First-principles data

| compound | space group | functional | bulk modulus [GPa] |
|---|---|---|---|
| Cr$_{3}$SiTe$_{3}$ | P6$_{3}$/m | r2SCAN | 44 |
| Sc2Mg2Pt3 | I4/mmm | r2SCAN | 114 |
| AgCuMgSiTe$_{3}$Se | P1 | r2SCAN+rVV10 | 52 |
| Ni$_{2}$RhO$_{4}$ | Imma | r2SCAN | 200 |
| Zr8Rh4Cu4InSn7 | P2 | r2SCAN | 124 |
| TiTa$_{3}$Pt$_{8}$ | Amm2 | r2SCAN | 252 |
| AlZrF7 | P21/c | r2SCAN | 103 |
| Rb$_{2}$SnTe$_{5}$ | I4/mcm | r2SCAN+rVV10 | 20 |